Calculated properties

With r²SCAN, we obtain for brittle cleavage along a (100) sheet of Ti solutes occupying Cu lattice sites in copper [Fm-3m] (Γ_Ti = 3.92 nm⁻² (1 per 4 primitive 2D cells), cell charge q = 0, cut between atomic planes spaced by 1.79 Å, post-cleavage state with Ti on the geometry-optimized surface) a work function (of the face with Ti) of 3.92 eV.
Calculations on a vacancy–Sc defect pair (V(C)–Sc(Si)) in 4H-silicon carbide (4H polytype, charge 0, spin 1/2, on the hexagonal site of C and the quasi-cubic site of Si, about Cs symmetry, nucleus: Si with 4 C at 1.88 to 1.89 Å, 3.01 Å from the atom with the most spin, mean of 2 alike) with HSE06 (remark: the isotropic part lacks core polarization) yield a principal ²⁹Si hyperfine value (smallest in size) of -14.0 MHz, a principal ²⁹Si hyperfine value (middle in size) of -14.3 MHz and a principal ²⁹Si hyperfine value (largest in size) of -19.4 MHz.
With RPBE on rescaled r2SCAN geometries, we obtain for a F interstitial defect (F(i)) in vanadium nitride [P-6m2] (most stable position, F coordination: 3 V + 6 N, F precursor: HF, by-product: H2) (remark: not checked against measurements) a solution energy (without zero-point energy) of 5.19 eV and a solution energy (with zero-point energy from r2SCAN) of 5.21 eV.
With RPBE, we obtain for Mg/Ni(100) (single adatom) a distance to the nearest Ni atom (at the easiest hop's saddle) of 2.47 Å, a height above the clean surface's outermost atom (at the easiest hop's saddle) of 2.05 Å, a Bader charge (at the easiest hop's saddle) of 1.02 e and a magnitude of its Hirshfeld spin moment (at the easiest hop's saddle) of 0.02 μB.
With rev-vdW-DF2, we obtain for Sc(CH3NC(CH3)NCH2)Cp2 adsorbed on Sc/Si-terminated ScSi(010) (axes c < a < b) (remark: an adsorbate's ring lies on the surface, and has nearly left its metal) a net Bader charge on the adsorbate of -1.49 e and a work function change on adsorption (one adsorbate per 1.6 nm²) of -0.15 eV.
Calculations on initially bare tetragonal SrTiO3(001), SrO-ended, after adsorbing 0.8 HF per nm² (1.21 nm² cell) with rev-vdW-DF2//r2SCAN+rVV10 yield a shift of the vacuum level from the unmodified surface (against the potential deep in the slab) of 0.51 eV.
With HISS, we obtain for near-interfacial oxygen vacancy in the HfSiO4/Si(001) system (in amorphous HfSiO4, 0.4 Å from interface 1, where the upper (001) face of Si meets HfSiO4) (remark: one site in one model; a metastable level in HSE06; a lower structure may be missing; the same calculation in HSE06 missed its lab check) a transition level above valence band of Si (+2/+1) of 0.10 eV.
Calculations on the fourth transition state in the aqueous cleavage of the Si-O bond of SiF3-OSiH3 (a cluster model of SiO2) by H2O2 (keeping its O-O bond) (3 further explicit waters, etchant at 1 mol/L, associative path; at this point: Si-O breaks) with B3LYP-D4/C-PCM yield a Si-O distance (bond to the leaving group) of 2.709 Å and a magnitude of the imaginary frequency of 68 cm-1.
With B3LYP-D4/C-PCM with no outer waters, we obtain for the aqueous [Ta(C2O4)3(H2O)2]⁻ ion (dodecahedral, singlet, ligand bound by 6 carboxyl O; ligand, in any protonation state: oxalate) a O-H bond length of the most positive H of 0.973 Å, a zero-point energy of 346.1 kJ/mol and a coordination number of Ta of 8.
Calculations on a ferroelectric o-phase (Pca21) Hf0.5Zr0.5O2 (001) layer between two grounded O-terminated RuO2 (100) contacts (8 cation planes thick, ordered alloy, rutile RuO2 strained to fit the film, abrupt single-domain model, polarization counted from cubic fluorite, with 1/2 O added and 1/2 H added for each outermost cation at its top interface, polarized toward the top interface) with r2SCAN+rVV10 (remark: not checked against measurements; an energy is sensitive to spin; the reference film became distorted at an interface; includes any change in the interface's reconstruction) yield an energy change from the stoichiometric interface (relative to O2 and H2 at 0 K, uncorrected) of -2.14 eV per OH added.
Calculations on the F-43m phase of BAs with Zn-for-B substitution at 6.25% of the B positions (doping level 2.3×10²¹ cm⁻³) (periodically repeated neutral dopants, lattice constants fixed at the undoped r2SCAN values, no SOC) with r²SCAN (remark: not checked against measurements) yield a number of free holes per dopant of 1.
Calculations on the etch step (*N)2(*NH)SiCl + H2O(g) → (*N)2(*NH)Si(OH) + HCl(g) (H2O replacing Cl) on β-Si3N4(0001) with surface group densities of 6.0 nm⁻² for NH2 and 6.0 nm⁻² for NH (A_cell = 1.50 nm²) with RPBE//r2SCAN+rVV10 (remark: r2SCAN+rVV10 missed its lab check on barriers; the saddle may be that of another motion) yield an activation barrier (from the adsorbed state) of 1.45 eV, a transition-state energy (relative to the separated reactants) of 1.32 eV and a reverse barrier (from the adsorbed products) of 1.13 eV.
Calculations on an Au interstitial defect (Au(i)) in ordered Hf0.5Zr0.5O2 [P21] (alloy with an ordered atomic arrangement) with r2SCAN with HSE06 band edges (remark: a lower state may be missing; the carriers may be the host's own; a further charge may be stable) yield a lowest stable charge of -1 e.
Calculations on the reaction O-H* + Pd(acac)2 → O-Pd(acac)* + Hacac (first ligand exchange) on α-cristobalite SiO2(101) with 4.9 single silanols per nm² (1.63 nm² cell) with HSE06-D3(BJ)//r2SCAN+rVV10 with a ωB97M-V cluster correction (remark: r2SCAN+rVV10 missed its lab check on barriers) yield an activation barrier (from the adsorbed state) of 1.07 eV, a transition-state energy (relative to the separated reactants) of -0.55 eV and a reverse barrier (from the adsorbed products) of 0.35 eV.
Calculations on an In atom (bonded to 5 O; to 6 O without the defect; 2.89 Å from the defect) at an O vacancy (charge 0; the missing O was bonded to 1 In and 2 Ga; nearest metals Ga at 1.5 Å, Ga at 1.8 Å, In at 2.9 Å, In at 2.9 Å and Zn at 3.2 Å) in amorphous InGaZnO_x (In/Ga/Zn molar ratio 1/2/1) with HSE06 on r2SCAN geometries (remark: such values missed their lab check, which had only other elements; a learned potential made the glass) yield a quadrupole coupling C_Q of ¹¹⁵In of 352 MHz.
With PBEsol, we obtain for isolated Ta_ad on Au(111) (biaxial tension, ε = 1.5%) (remark: not checked against measurements; the adatom is metastable, as it's lower once it enters or rearranges the surface) a hopping diffusion barrier in the easiest direction of 0.165 eV and a barrier for exchange with a surface atom of 0.227 eV.
With harmonic transition-state theory on rev-vdW-DF2, we obtain for the reaction Mo((CH3)3CN)2(N(CH3)2)2* → Mo((CH3)3CN)2(N(CH3)2)* + N(CH3)2* on Si-terminated tetragonal MoSi2(112) precovered with 19.4 Mo per nm² (1.65 nm² cell) (remark: this method missed its lab check on clean surfaces' barriers; no saddle, as the path falls straight to the products; may be too fast, as any rise to the separated fragments isn't counted) a log10 of the reaction probability per collision from the gas (300 °C) of 0.0.
Calculations on an N atom (bonded to 2 C and Hf; one of 3 alike) of intact adsorbed Hf(NEtMe)4 on fluorinated (-111) facet of m-HfO2 (θ_F = 18.3 nm⁻²) (0.76 nm⁻² coverage) with r2SCAN ΔSCF on r2SCAN+rVV10 geometries (remark: not checked against measurements; the surface is metastable, as it has a lower form; a bond of the surface opens) yield a core-level N 1s binding-energy shift (relative to N bonded to 2 C and Hf in gaseous Hf(NEtMe)4) of 0.96 eV, an initial-state part of the N 1s shift (relative to N bonded to 2 C and Hf in gaseous Hf(NEtMe)4) of 1.77 eV and a final-state (screening) part of the N 1s shift (relative to N bonded to 2 C and Hf in gaseous Hf(NEtMe)4) of -0.81 eV.
Calculations on randomly distributed Ag_Ir substitutional defects in iridium [Fm-3m] (concentration of 5.8 per 100 host sites) with r2SCAN on PBEsol geometries yield a density of states at the Fermi level of 0.88 states/(eV atom).
Calculations on a Be–Be defect pair (Be(Ga)–Be(Ga)) in β-gallium oxide (charge -1, spin 1/2, on the Ga site with 4 O at a mean 1.84 Å and the Ga site with 4 O at a mean 1.84 Å, about Cs symmetry, nucleus: Be with 4 O at 1.64 to 1.81 Å, part of the defect, 1.81 Å from the atom with the most spin, mean of 2 alike) with DD-PBE0 on HSE06 geometries yield an isotropic ⁹Be hyperfine coupling a of 3.12 MHz, an axial ⁹Be hyperfine coupling b (A∥ = a + 2b) of -1.23 MHz, a quadrupole coupling eQVzz/h of ⁹Be of 0.82 MHz and a net spin on the atom (in its Voronoi cell) of -0.008 electrons.
Calculations on an In atom (bonded to 5 O; to 6 O without the defect; 2.54 Å from the defect) at an O vacancy holding one H (charge +1; as H on metal; the missing O was bonded to 3 In; nearest metals In at 2.1 Å, In at 2.3 Å, In at 2.5 Å, Zn at 3.4 Å and In at 3.5 Å) in amorphous InGaZnO_x (In/Ga/Zn molar ratio 5/1/6) with r²SCAN (remark: not checked against measurements; a learned potential made the glass; without the cell's charged background, about 0.2 eV higher per unit of positive charge; with the core hole its sign may differ) yield an initial-state In 1s binding-energy shift (relative to its element's mean in the defect-free film) of 0.08 eV and an initial-state In 1s binding-energy shift (relative to the same atom without the defect) of 0.46 eV.
Calculations on the reaction SiF4* → SiF3* + F* on Si-terminated ZrSi2(021) (axes c < a < b) with optB88-vdW//rev-vdW-DF2 (remark: not checked against measurements) yield a reaction energy (each species adsorbed separately) of -0.81 eV.
Calculations on gaseous WF3Cl3 (name: trichlorotrifluorotungsten) with binary-encounter-Bethe (BEB) theory on G0W0 levels//ωB97X-D3(BJ) (remark: not checked against measurements) yield a total electron-impact ionization cross section at 12 eV of 0.0132 Å², a total electron-impact ionization cross section at 15 eV of 1.28 Å², a total electron-impact ionization cross section at 20 eV of 4.76 Å², a total electron-impact ionization cross section at 30 eV of 10.3 Å², a total electron-impact ionization cross section at 50 eV of 15.3 Å² and a total electron-impact ionization cross section at 70 eV of 16.8 Å².
Calculations on the reaction Si-O + NH3 → Si-NH2 + H-O of one molecule with one Si-O bond in a-HfSiO4 (breaking one 1.6 Å bond, chosen for its low saddle-point energy, between an attacked Si with 4 O ligands and a leaving O linking 2 Si at an angle of 130°) with rev-vdW-DF2 on r2SCAN+rVV10 geometries (remark: the same calculation in r2SCAN+rVV10 missed its lab check on reaction energies; a learned potential made the glass; the search is unsure in glasses with a metal; the attacked bond doesn't fully break) yield a reaction energy (from the free gas and the empty glass, negative if favourable) of -0.30 eV.
With r²SCAN, we obtain for interstitial Na at the perfect screw dislocation in Ge [Fd-3m] (Burgers vector 1/2⟨110⟩, line along ⟨110⟩, core structure: glide set, reconstructed with a double period, one defect per 16.1 Å of line) (remark: this method missed its lab check in Si; the clean core has a lower form, which was corrected for; the clean dislocation would itself be charged) a binding energy to the dislocation (positive if they attract, charge +1) of 1.10 eV.
Calculations on an In atom (neighbours O at 2.03, 2.13, 2.19 and 2.22 Å; H at 1.84 Å; nearest metal Zn at 3.12 Å; 1.84 Å from the defect) at an O vacancy holding one H (charge 0; as H on metal; the missing O was bonded to 2 In and 1 Zn; nearest metals Zn at 1.8 Å, In at 2.2 Å, In at 2.3 Å, Zn at 2.9 Å and Ga at 3.5 Å) in amorphous InGaZnO_x (In/Ga/Zn molar ratio 2/1/2) with LAK on r2SCAN geometries (remark: a learned potential made the glass; it may ionize in a larger cell; this form is never the stable one in HSE06) yield a net s spin on the atom (in its PAW sphere) of 0.026 electrons, a net p spin on the atom (in its PAW sphere) of 0.024 electrons and a net d spin on the atom (in its PAW sphere) of 0.003 electrons.
With CCSD(T)//ωB97X-D3(BJ), we obtain for the gas-phase dissociation TeMe(NEt2) → TeMe + NEt2 (remark: not checked against measurements) a bond dissociation energy at 0 K of 1.72 eV.
Calculations on an In atom (bonded to 6 O at 2.15 to 2.28 Å) in amorphous InGaZnO_x (In/Ga/Zn molar ratio 3/1/1) (undefected host, quenched structure no. 5) with HSE06 on r2SCAN geometries (remark: such values missed their lab check, which had only other elements; a learned potential made the glass) yield a quadrupole coupling C_Q of ¹¹⁵In of -130 MHz.
Calculations on vacancy-compensated Ca-doped Pca2₁ Hf0.75Zr0.25O2, Ca on 3.12% of cation sites and vacancies on 1.56% of O sites (stress-free, one Hf23Zr8CaO63 SQS, monodomain, 1 = long axis, 3 = polarization direction with fluorite as the nonpolar reference) with LDA (remark: not checked against measurements) yield a piezoelectric constant d33 of -2.7 pm/V, a piezoelectric constant d31 of -0.5 pm/V, a piezoelectric constant d32 of -2.5 pm/V, a piezoelectric constant d15 of -1.3 pm/V, a piezoelectric constant d24 of 7.7 pm/V and a piezoelectric constant d33,f of a clamped film (along c) of -3.71 pm/V.
With r²SCAN, we obtain for a near-interface V_P-H defect in an Al2O3/In-terminated InP(001) stack (2.0 Å into InP from interface 1 (cation-terminated top (001) face of InP, in contact with Al2O3)) (remark: one site in one model; includes a wider rearrangement of the stack; not checked against measurements) a passivation reaction energy (negative if exothermic) exchanging atoms with H2 molecules (Fermi level at mid-gap of InP) of 0.15 eV.
With PBEsol, we obtain for adsorbed I* on the (0001) facet of ruthenium [P63/mmc] (I adsorbed at the close-packed B-type step ({111}-like microfacet) and coordinated to 2 edge, 2 terrace and 1 step-bottom Ru, one adsorbate per 8.1 Å of step, unreconstructed stepped (01-19) surface, alternating A- and B-type steps, average terrace width 10.5 Å) a height above the unrelaxed step edge of 0.20 Å, an offset from the unrelaxed step edge towards the lower terrace of 2.34 Å and a shortest I-Ru distance of 2.83 Å.
Calculations on the second intermediate in Si–O bond cleavage of SiF3-OSi(OH)3 (SiO2 cluster model) by HF in water (1 further explicit water, etchant at 1 mol/L, associative path; at this point: adduct) with ωB97M-V/SMD//B3LYP-D4 (remark: a structure keeps a stray imaginary mode) yield a Si-O Wiberg bond order (bond to the leaving group) of 0.42, an intrinsic atomic orbital charge on the central Si of 2.10 e and an intrinsic atomic orbital charge on the leaving O of -0.87 e.